First-principles data

CsPbBiCl6 in P312, trigonal, neutral chlorine interstitial, 27-site supercell by DFT (LDA) (remark: doubtful) -> M_tot per cell 0.000 μ_B, largest single-site spin moment (m_max) 0.000 μ_B
SnGeSSe3 in P21/m by HSE12s -> calculated smallest direct gap 0.999 eV